DFT results

Al8Rh(100) [I4/mmm], 8.4 Å film / r2SCAN+SOC / DOS within ~0.2 eV of EF: 0.362 states/eV per atom
AgMnSe2 [R3m] / DFT-PBEsol (remark: not the ground state) / DOS within ~0.2 eV of EF: 0.533 states/eV per atom / average Fermi velocity: 3.321 10⁵ m/s / spin polarization near EF: 22.99 % / max. atomic spin moment ms: 3.597 μB
C2HfNTi2(11-20) [P3m1], 9.3 Å film / DFT-r2SCAN / DOS within ~0.2 eV of EF: 0.335 states/eV per atom
CNTa2(11-20) [P-6m2], 7.4 Å film / DFT-PBEsol / DOS within ~0.2 eV of EF: 0.620 states/eV per atom
AuC2SV4(11-20) [P-6m2], 6.0 Å film / DFT-HSE06 / DOS within ~0.2 eV of EF: 0.437 states/eV per atom
C2Sc2V(110) [C2/c], 9.1 Å film / WC / DOS within ~0.2 eV of EF: 0.657 states/eV per atom
Ni3Rh2(001) [Immm], 12.8 Å film / HSE12s (remark: doubtful: the cells may be in different spin or electronic states, so their differences needn't come from the stated change) / DOS within ~0.2 eV of EF: 0.312 states/eV per atom / spin polarization near EF: -31.61 % / max. atomic spin moment ms: 1.445 μB
Ir2RuW3(101) [P4/mmm], 8.0 Å film / DFT-PBEsol / DOS within ~0.2 eV of EF: 0.923 states/eV per atom
Ca3Mg4 [I4/mmm] / DFT-r2SCAN (remark: doubtful) / DOS within ~0.2 eV of EF: 0.512 states/eV per atom
CrW8 [I4/mmm] / r2SCAN+rVV10 / DOS within ~0.2 eV of EF: 0.430 states/eV per atom
Ag6Cu(11-20) [R-3], 11.2 Å film / DFT-HSE06 / DOS within ~0.2 eV of EF: 0.262 states/eV per atom
V3Mo [Cmcm], (010) surface, 12.6 Å film / DFT-PBEsol / DOS within ~0.2 eV of EF: 1.392 states/eV per atom
CoTaTe2 [P21/c], ultrathin sheet, 2 layers / rVV10 / DOS within ~0.2 eV of EF: 0.639 states/eV per atom
Ag3CoCu2(100) [C2/m], 12.3 Å film / vdW-DF-C09 / DOS within ~0.2 eV of EF: 0.875 states/eV per atom / spin polarization near EF: -67.51 % / max. atomic spin moment ms: 1.555 μB
Ag2Pd(001) [Pnma], 4.5 Å film / DFT-r2SCAN (remark: doubtful) / DOS within ~0.2 eV of EF: 0.358 states/eV per atom
GeRuSc2Si(010) [C2/m], 6.1 Å film / DFT-HSE06 / DOS within ~0.2 eV of EF: 0.467 states/eV per atom
AlB2-type MgB2 [P6/mmm], (10-11) surface, 8.5 Å film / DFT-HSE06 / DOS within ~0.2 eV of EF: 0.199 states/eV per atom
NbS3SeW [Pm] / TM / DOS within ~0.2 eV of EF: 0.419 states/eV per atom
AlIr2Mg2 [Immm] / v2-sregTM / DOS within ~0.2 eV of EF: 0.399 states/eV per atom
PtU(11-20) [R-3m], 8.5 Å film / DFT-r2SCAN (remark: doubtful: the cell isn't fully relaxed) / DOS within ~0.2 eV of EF: 1.243 states/eV per atom / spin polarization near EF: 40.85 % / max. atomic spin moment ms: 2.751 μB
Ir2Co, (110) film, about 9 Å thick ({100} on the underlying cubic axes) / DFT-r2SCAN / DOS within ~0.2 eV of EF: 1.301 states/eV per atom / spin polarization near EF: -2.18 % / max. atomic spin moment ms: 2.080 μB
Cu3Mg3Y, film with its surfaces parallel to the (0001) planes, about 9 Å thick (on the ordered crystal's own axes), with Zn for the outermost Mg / HSE12s / DOS within ~0.2 eV of EF: 0.353 states/eV per atom
WRu2Zn [P4/mmm], (110) surface, 8.6 Å film / HISS / DOS within ~0.2 eV of EF: 0.446 states/eV per atom
Fe7GaAl4 [P-3m1], (10-10) surface, 10.5 Å film / HISS / DOS within ~0.2 eV of EF: 0.182 states/eV per atom / spin polarization near EF: 35.36 % / max. atomic spin moment ms: 3.256 μB
Sc4Ir2Rh [R-3m], (0001) surface, 21.9 Å film / DFT-HSE06 / DOS within ~0.2 eV of EF: 0.514 states/eV per atom
In5NiPd4 [P4/mmm] / DFT-HSE06 / DOS within ~0.2 eV of EF: 0.265 states/eV per atom
CCr2N3Ti2(11-20) [R-3m], 7.4 Å film / TASK / DOS within ~0.2 eV of EF: 0.428 states/eV per atom / spin polarization near EF: 43.62 % / max. atomic spin moment ms: 2.717 μB
ZrFe4Si2 [P42/mnm], (100) surface, 3.4 Å film / DFT-r2SCAN / DOS within ~0.2 eV of EF: 0.697 states/eV per atom / spin polarization near EF: -7.25 % / max. atomic spin moment ms: 2.930 μB
CuNi(001) [C2/m], 11.5 Å film / DFT (LDA) / DOS within ~0.2 eV of EF: 1.197 states/eV per atom / spin polarization near EF: -28.49 % / max. atomic spin moment ms: 0.219 μB
CuY3(110) [P4/mmm], 9.8 Å film / DFT-PBEsol / DOS within ~0.2 eV of EF: 1.441 states/eV per atom
AuPd2Pt(11-20) [C2/m], 8.3 Å film / DFT-PBEsol / DOS within ~0.2 eV of EF: 1.673 states/eV per atom
Ge2SrZn2(100) [P4/nmm], 4.3 Å film / DFT-r2SCAN (remark: doubtful) / DOS within ~0.2 eV of EF: 0.498 states/eV per atom